Relaxed structures from a DFT study of In on Hf's site near the interface of amorphous HfO2 on amorphous In3GaZn2O8

They can include metastable forms and reference structures, such as a clean host or a free molecule. Learned potentials proposed many of the starting structures, and made any amorphous part.

A periodic cell (Ga20Hf79In61O320Zn40, charge +1), relaxed in HSE06:
520
Lattice="11 11 0 -11 11 0 0 0 26.6804" pbc="T T T"
O 4.343 5.773 0.313
In 1.72 9.238 0.274
O 4.354 16.791 0.337
In 1.722 20.248 0.267
O -5.932 11.018 0.511
O 5.049 11.025 0.532
O -7.52 8.295 0.72
O 3.484 8.282 0.71
Ga 0.831 4.074 0.753
Ga 0.823 15.08 0.755
O -0.495 5.389 0.918
In -1.377 12.828 0.949
O -0.497 16.398 0.906
In -1.357 1.82 0.958
O 0.413 7.776 1.118
Zn -5.913 12.875 1.103
Zn 5.062 12.881 1.116
O 0.405 18.786 1.104
O -3.963 5.305 1.43
Zn -4.099 7.386 1.425
Zn 6.896 7.39 1.419
O -3.966 16.3 1.408
O -3.573 9.692 1.479
O 7.436 9.673 1.463
O -2.15 18.352 1.533
O -2.145 7.359 1.565
In -1.395 9.4 1.794
In -1.388 20.397 1.787
O 0.606 2.585 1.911
O 0.694 10.207 1.9
In -9.088 11.945 1.928
O 0.596 13.591 1.907
O 0.7 21.217 1.893
O 1.943 5.063 1.962
In -6.139 9.524 1.959
In 4.845 9.519 1.962
In 1.889 11.941 1.952
O 1.935 16.073 1.964
In 3.662 6.521 2.095
In 3.659 17.535 2.112
Zn 7.216 11.41 2.309
In -2.105 16.279 2.345
In -2.1 5.271 2.358
Ga 0.736 6.455 2.406
Zn -3.78 11.405 2.366
O -7.426 13.149 2.434
O 3.553 13.152 2.438
Zn -5.056 15.131 2.44
Zn 5.935 15.133 2.443
Ga 0.731 17.47 2.398
O -1.761 11.418 2.48
O 9.236 11.41 2.482
O -4.543 13.284 2.508
O 6.446 13.285 2.515
O -1.821 3.208 2.773
O -5.619 7.63 2.762
O 5.379 7.625 2.751
O -1.825 14.22 2.76
O -7.887 10.412 2.918
O 3.106 10.406 2.924
Zn 3.029 3.817 3.267
O 2.124 7.36 3.259
Zn 3.022 14.823 3.271
O 2.112 18.372 3.262
O 4.609 5.039 3.434
O 4.603 16.042 3.443
O 5.763 10.703 3.548
O -5.245 10.7 3.572
O -0.517 16.991 3.647
O -0.509 5.983 3.658
In 1.52 9.246 3.694
In 1.525 20.264 3.697
Zn 4.206 11.844 3.847
O -0.758 9.101 3.883
Zn -6.803 11.844 3.861
O -0.753 20.1 3.877
In 0.006 3.339 4.008
Zn 7.769 13.445 3.972
Zn -3.221 13.464 3.969
In 0.001 14.348 3.997
O -3.108 5.632 4.243
O -3.116 16.633 4.229
O 0.658 1.271 4.317
O 0.658 12.277 4.297
In -1.069 11.12 4.519
In 9.931 11.116 4.527
In -5.248 6.585 4.669
In 5.752 6.583 4.66
In -1.781 7.393 4.671
In -1.778 18.395 4.675
O 1.851 3.991 4.751
O 1.841 14.995 4.754
O -3.738 8.102 4.881
O 7.264 8.101 4.866
O -3.006 11.684 4.929
O 7.997 11.678 4.939
In -4.385 9.936 5.348
In 6.615 9.938 5.325
O -7.54 12.303 5.528
O 3.456 12.313 5.505
O -1.203 3.668 5.639
O -1.22 14.658 5.623
O 3.813 6.899 5.669
O -9.168 9.312 5.748
O 1.826 9.29 5.741
O -3.953 14.109 5.671
O 7.06 14.099 5.682
O 3.809 17.91 5.679
Ga -2.923 15.666 5.845
Ga -2.914 4.656 5.854
In 2.591 5.251 6.221
In 1.513 12.103 6.246
In 2.589 16.256 6.224
O 4.72 9.703 6.318
In -9.482 12.087 6.267
O -4.689 5.519 6.355
O -6.27 9.704 6.353
O -4.688 16.526 6.354
Ga -7.668 8.471 6.526
Ga 3.333 8.461 6.508
O -0.366 11.012 6.519
O 10.63 11.012 6.537
O -1.115 7.907 6.553
O -1.107 18.919 6.552
Ga -6.747 11.403 6.941
Ga 4.244 11.4 6.909
In -3.386 12.444 6.928
In 7.614 12.425 6.945
Zn -5.496 14.606 6.884
Zn 5.502 14.599 6.881
Zn 0.299 9.153 6.974
Zn 0.306 20.159 6.989
O -3.564 10.382 7.218
O 7.419 10.362 7.205
O -5.435 12.579 7.415
O 5.555 12.57 7.393
O -2.18 16.311 7.429
O 3.829 4.261 7.5
O -2.189 5.292 7.452
O 1.011 5.484 7.488
O 3.829 15.265 7.5
O 1.001 16.487 7.481
In -0.438 3.947 7.666
In -0.45 14.947 7.652
O 0.838 2.225 7.925
Ga -1.855 7.02 7.942
O -8.269 11.268 7.937
O 2.721 11.271 7.905
O 0.831 13.231 7.904
Ga -1.848 18.035 7.941
O -1.937 2.298 8.072
O -1.945 13.297 8.071
Zn -4.648 6.054 8.175
O 2.804 8.093 8.239
Zn -4.639 17.06 8.175
O 2.79 19.104 8.254
In -0.73 11.564 8.552
In 10.284 11.566 8.574
O -3.465 7.541 8.74
O -3.456 18.541 8.748
O -4.665 15.097 8.82
O 6.328 15.087 8.816
O 0.454 9.752 8.861
O 0.462 20.752 8.88
Zn 1.466 6.695 8.978
Zn 1.46 17.701 8.971
In -3.959 9.632 9.094
In 7.027 9.643 9.087
O -0.593 7.002 9.29
Zn 2.14 12.916 9.323
O -0.586 18.016 9.292
Zn -5.559 12.332 9.427
Zn 5.425 12.311 9.404
Zn -8.872 12.922 9.362
In 4.306 4.462 9.545
In 2.605 9.764 9.515
In 4.303 15.466 9.549
In -8.414 9.769 9.55
O -5.926 10.399 9.587
O 5.014 10.38 9.571
O -1.982 10.049 9.748
O 9.023 10.034 9.735
O 7.287 12.248 9.742
In -2.995 3.34 9.76
O -0.989 4.22 9.794
O -5.751 6.433 9.833
O 5.262 6.425 9.832
O -3.709 12.331 9.824
In -2.996 14.369 9.802
O -1.004 15.227 9.772
O 3.99 13.448 9.869
O -7.015 13.45 9.895
Ga -0.514 8.783 10.247
O 2.65 16.648 10.244
O 2.657 5.634 10.256
Ga -0.514 19.796 10.277
O -0.592 1.193 10.523
O -0.593 12.197 10.497
O 1.338 8.024 10.7
O 2.318 11.431 10.715
O 1.336 19.035 10.747
Ga -1.223 5.883 10.78
O -8.692 11.442 10.751
Ga -1.218 16.897 10.764
In -4.029 7.034 11.001
In 6.988 7.044 11.009
In 3.753 7.18 11.121
O 1.665 13.948 11.145
In 3.73 18.19 11.134
O 1.641 2.953 11.193
O -3.017 5.252 11.181
O -4.32 9.066 11.203
O 6.643 9.064 11.163
O -2.999 16.263 11.214
O -1.855 7.638 11.308
In -2.467 11.593 11.287
In 8.517 11.559 11.263
O -1.84 18.648 11.332
O 3.57 9.144 11.548
O -7.403 9.161 11.525
Ga -5.81 10.125 11.543
Ga 5.16 10.122 11.53
In -0.366 14.014 11.547
In -0.403 3.022 11.581
O -2.501 2.69 11.789
Zn 0.748 11.342 11.781
Zn -10.26 11.37 11.84
In -7.444 12.903 11.925
In 3.558 12.907 11.893
O -2.44 13.738 11.873
In 2.036 4.765 12.117
O -0.221 9.659 12.057
O -6.946 15.041 12.135
O 4.055 15.057 12.096
In 2.042 15.76 12.094
O -0.117 16.194 12.104
O -0.236 20.688 12.078
O -0.137 5.219 12.165
O 5.426 11.883 12.216
O -5.565 11.882 12.251
O 5.364 6.742 12.543
O -5.642 6.747 12.554
In 1.295 8.305 12.776
In 1.248 19.307 12.83
Zn -2.99 4.194 12.918
O 8.054 10.684 13.047
Zn -2.886 15.264 12.997
In -1.909 8.76 13.06
O -2.865 10.718 13.092
O -0.135 12.465 13.108
In -1.913 19.764 13.115
O -0.172 1.514 13.154
O 2.56 6.582 13.179
O 2.545 17.585 13.193
Ga 4.989 5.083 13.278
Ga 4.936 16.098 13.289
O 2.656 11.979 13.544
O -8.37 12.01 13.579
O -5.785 9.859 13.685
O 5.21 9.865 13.673
O -0.33 7.482 13.849
O 6.365 15.131 13.85
O 1.307 14.868 13.926
O -4.553 15.178 13.882
O 1.225 3.935 13.957
Zn -5.165 8.038 13.994
Zn 5.829 8.051 13.977
O -0.355 18.591 13.969
O -3.301 7.736 14.102
O 7.67 7.672 14.068
Hf -4.65 11.44 14.226
Hf 6.347 11.447 14.19
In 0.061 16.582 14.247
Zn 3.376 10.33 14.313
Zn -7.621 10.355 14.317
O -1.826 4.598 14.42
Hf -0.048 5.573 14.361
O 2.21 8.759 14.641
Zn -1.234 11.641 14.585
Hf 1.221 12.978 14.626
Hf 1.187 2.036 14.68
Zn 9.769 11.757 14.68
O -1.859 15.845 14.677
O 2.223 19.773 14.678
O 4.282 5.29 14.998
O 4.247 16.299 15.02
O -5.769 12.956 15.134
O 5.196 12.954 15.121
Hf 3.102 6.988 15.33
O 0.462 10.911 15.368
O -10.521 10.979 15.387
O 8.049 11.54 15.378
O -2.945 11.587 15.405
Hf 3.074 17.988 15.369
O -0.579 13.383 15.537
Zn -2.894 17.57 15.527
Zn -2.733 6.727 15.581
O -0.561 2.459 15.658
O -6.158 7.971 15.684
O 4.847 7.995 15.678
O 1.459 5.919 15.821
Hf -5.224 14.941 15.831
Hf 5.78 14.923 15.809
O 1.324 17.027 15.917
O -1.011 5.963 16.248
O -5.136 10.771 16.185
O 5.856 10.796 16.169
O 2.434 13.307 16.23
O -8.545 13.372 16.235
O -7.878 10.716 16.279
O 3.125 10.688 16.272
Hf -1.748 3.876 16.436
O -4.103 5.495 16.404
O 7.45 13.863 16.428
Hf -1.634 14.723 16.432
O -3.509 13.925 16.481
O -4.268 16.558 16.508
Hf -9.645 9.766 16.647
Hf 1.361 9.736 16.669
Hf -6.687 12.215 16.849
Hf 4.309 12.208 16.843
O 7.568 8.02 17.027
O -3.368 7.97 17.068
O -1.456 16.922 17.114
Hf -5.207 8.944 17.192
Hf 5.755 9.015 17.171
O 2.447 7.843 17.265
Hf -3.237 11.967 17.33
Hf 7.766 11.958 17.316
O 2.527 18.832 17.324
O -0.232 8.32 17.388
O -6.408 14.434 17.378
O 4.53 14.45 17.35
O -0.183 19.317 17.355
O 0.138 4.131 17.597
Hf 0.619 6.431 17.637
O 9.448 10.708 17.648
O 0.197 15.088 17.568
O -1.56 10.765 17.703
Hf 0.752 17.527 17.816
Hf 2.026 3.333 17.912
Hf 2.111 14.339 17.882
O -2.154 16.045 18.039
O -1.758 2.104 18.234
O -2.361 4.69 18.213
O -1.731 13.222 18.205
O -5.078 12.297 18.306
O 5.922 12.318 18.308
Hf -1.973 19.822 18.284
Hf -3.915 6.045 18.36
Hf -1.98 8.851 18.357
Hf -4.097 17.222 18.396
O -5.678 7.414 18.458
O 5.272 7.459 18.463
O -6.508 9.912 18.529
O 4.461 9.951 18.533
O -3.793 10.057 18.522
O 7.196 10.069 18.522
O -9.724 10.697 18.454
O 1.283 10.711 18.466
O 2.169 5.209 18.71
O -7.649 12.879 18.676
O 3.368 12.878 18.686
O 2.214 16.187 18.776
O 0.895 2.155 19.124
O 0.937 13.19 19.137
Hf -0.521 0.582 19.211
Hf -0.488 11.598 19.228
O -4.923 15.779 19.309
O 5.973 15.814 19.308
Hf -0.946 3.699 19.43
Hf -7.367 8.162 19.394
Hf 3.564 8.212 19.425
Hf -5.767 13.994 19.45
O -0.315 5.901 19.51
O -2.641 7.228 19.504
Hf 5.227 14.013 19.464
Hf -0.77 14.7 19.467
O -2.666 18.242 19.497
O -0.262 16.849 19.564
O 1.488 18.693 19.71
O 1.492 7.76 19.774
O -0.977 9.538 19.996
Hf -5.105 10.714 20.04
Hf 5.895 10.726 20.039
O -0.976 20.494 19.951
Hf -8.515 11.683 20.086
Hf 2.503 11.708 20.114
O -4.174 13.421 20.494
O 6.814 13.45 20.518
Hf 1.527 5.801 20.631
O 3.63 6.594 20.646
O -2.302 15.497 20.558
O -1.171 1.961 20.693
O -2.295 4.518 20.722
O -8.305 9.709 20.72
O -6.491 12.054 20.72
O 4.512 12.064 20.742
O -1.137 12.979 20.684
Hf 1.569 16.788 20.71
O 3.62 17.608 20.713
O 2.704 9.743 20.76
O -5.934 9.057 20.914
O 5.055 9.062 20.905
O 0.481 4.015 21.033
O -10.375 11.196 20.992
O 0.635 11.21 21.009
Hf -1.695 6.353 21.144
O -6.711 14.713 21.127
O 0.518 14.992 21.091
Hf -1.702 17.329 21.114
Hf 0.692 9.098 21.216
O 4.289 14.714 21.167
Hf 0.682 20.09 21.182
O -3.679 10.642 21.392
O 7.313 10.64 21.396
O -8.702 12.935 21.712
O 2.297 12.934 21.75
O 0.106 6.997 21.889
Hf -3.469 14.497 21.949
O 0.11 17.984 21.878
Hf 7.499 14.493 22.002
Hf 0.314 2.163 22.073
O -2.951 7.613 22.11
Hf 0.31 13.123 22.127
O -2.933 18.601 22.098
Hf 4.393 5.508 22.224
O -4.581 16.209 22.348
Hf 4.412 16.508 22.269
O -4.578 5.216 22.397
O 2.263 5.651 22.526
Hf -7.105 9.147 22.598
Hf 3.907 9.152 22.615
Hf -6.843 13.162 22.642
O 2.274 16.64 22.592
Hf -2.792 9.527 22.675
Hf 8.21 9.519 22.665
Hf 4.157 13.164 22.676
O 1.969 8.574 22.831
O -0.773 9.41 22.805
O 1.955 19.574 22.808
O -0.77 20.413 22.778
O -2.139 16.301 22.986
O -2.132 5.361 23.076
O -6.807 11.048 23.111
O 4.206 11.049 23.13
O -4.785 13.378 23.21
O -2.071 13.606 23.24
O -2.095 2.616 23.274
O -6.204 7.389 23.285
O 4.812 7.377 23.258
O 6.2 13.367 23.26
O 4.048 4.059 23.622
O 0.599 0.689 23.712
O 0.603 11.677 23.736
O 4.055 15.06 23.664
O 0.428 3.26 23.813
Hf -3.717 6.591 23.815
Hf 1.353 6.872 23.825
O 0.441 14.249 23.836
Hf -3.731 17.572 23.775
Hf 1.361 17.895 23.852
O -2.375 10.917 24.242
O 8.622 10.906 24.241
O -3.713 8.65 24.278
O 7.283 8.632 24.256
Hf -1.277 15.224 24.539
Hf -1.277 4.222 24.556
Hf -3.456 12.704 24.635
O -7.782 12.846 24.555
O 3.215 12.832 24.578
Hf -0.489 10.249 24.709
Hf 7.547 12.7 24.67
Hf -0.48 21.258 24.681
O -7.25 9.217 24.844
O 3.768 9.206 24.845
O -0.055 5.915 24.914
O -4.861 11.208 24.915
O 6.144 11.198 24.943
O -0.057 16.916 24.894
O -5.233 5.821 25.006
O 5.771 5.806 24.988
O 2.824 6.312 25.03
O 2.813 17.334 25.077
O 0.592 8.511 25.247
O 0.599 19.519 25.236
Hf 1.172 1.911 25.253
Hf -6.867 11.134 25.257
Hf 4.134 11.124 25.276
Hf 1.176 12.906 25.28
O -2.972 14.516 25.43
O -2.546 17.215 25.413
O -2.967 3.512 25.471
O -2.568 6.241 25.483
Hf 3.847 4.336 25.594
Hf -6.495 7.414 25.599
Hf 4.506 7.393 25.587
Hf 3.848 15.356 25.63
Hf -3.708 9.924 26.089
Hf 7.306 9.896 26.073
O -0.142 0.571 26.183
O -0.406 3.12 26.207
O -1.703 9.161 26.223
O -0.15 11.577 26.203
O -0.419 14.131 26.204
O -1.695 20.149 26.201
O 2.159 3.522 26.272
Zn -4.238 4.686 26.309
O 2.158 14.522 26.286
Zn -4.248 15.667 26.294
Hf -0.966 7.115 26.371
O -5.737 14.187 26.397
O 5.26 14.205 26.428
Hf -0.972 18.115 26.355
O -8.611 11.306 26.502
O 2.381 11.291 26.511
O -4.948 8.32 26.571
O 6.057 8.304 26.55
O -3.042 11.982 26.596
O 7.969 11.965 26.617
